| Compound | Symmetry | System | Theory | Remark | Result |
|---|---|---|---|---|---|
| Co(NO3)2·2H2O | P21/c | - | r2SCAN+U+rVV10 | without LO-TO splitting | highest zone-center phonon frequency 3662 cm⁻¹ |
| ferroelectric LiTaO3 | R3c | holes | r2SCAN+SOC | - | Seebeck coefficient at 300 K (doping 1e+18 per cm³) 744 μV/K; Seebeck coefficient at 300 K (doping 1e+19 per cm³) 546 μV/K; Seebeck coefficient at 300 K (doping 1e+20 per cm³) 352 μV/K; Seebeck coefficient at 300 K (doping 1e+21 per cm³) 181 μV/K |
| Sr2La2O5 | Cmce | - | DFT (r2SCAN) | - | isochoric specific heat at 298 K 0.371 J/(g K) |
| Cd2Ge2AsP3 | C2 | positive charge carriers (holes) | r2SCAN+SOC | The undoped crystal's own electrons and holes change the coefficient by 10 μV/K or more up to 10¹⁸ per cm³ at 900 K, and the second set's often at heavier doping and lower temperature too. Those values hang on the gap, and on giving electrons and holes the same relaxation time. r2SCAN usually makes a gap too narrow. HSE06 gives these bands a gap of 1.34 eV | Seebeck coefficient at 300 K (doping 1e+18 per cm³) 366 μV/K; Seebeck coefficient at 300 K (doping 1e+19 per cm³) 200 μV/K; Seebeck coefficient at 300 K (doping 1e+20 per cm³) 107 μV/K; Seebeck coefficient at 300 K (doping 1e+21 per cm³) 49 μV/K |
| wollastonite (calcium metasilicate) | P-1 | positive charge carriers (holes) | HSE06+SOC | The holes are so heavy that they may hop rather than move in bands, which the calculation assumes | Seebeck coefficient at 900 K (doping 1e+18 per cm³) 831 μV/K; Seebeck coefficient at 900 K (doping 1e+19 per cm³) 633 μV/K; Seebeck coefficient at 900 K (doping 1e+20 per cm³) 435 μV/K; Seebeck coefficient at 900 K (doping 1e+21 per cm³) 238 μV/K |
| Li6UO6 | R-3m | - | DFT (r2SCAN) | - | mean phonon frequency (Li) 432 cm-1; mean phonon frequency (U) 165 cm-1; mean phonon frequency (O) 400 cm-1 |
| Pt2Ge3 | Pnma | - | DFT (r2SCAN) | has imaginary modes; without LO-TO splitting | highest zone-center phonon frequency 256 cm⁻¹ |
| Ba2TaMoN5 | Cmc21 | evaluated at temperature T = 600 K | DFT (r2SCAN) | - | lattice thermal conductivity 1.7 W/(m K); isotopically pure lattice thermal conductivity 1.7 W/(m K); lattice thermal conductivity in 100 nm grains 1.5 W/(m K); lattice thermal diffusivity 0.74 mm²/s; isochoric heat capacity 2.29 MJ/(m³ K); heat capacity weighted anharmonic linewidth percent of frequency 5.5 |